Compound; Space group; Method; Nearest neighbours (La–O) [Å]; Nearest neighbours (Hg–S) [Å]
La2HgO2S2; P42/nmc; r²SCAN; 2.36; 2.60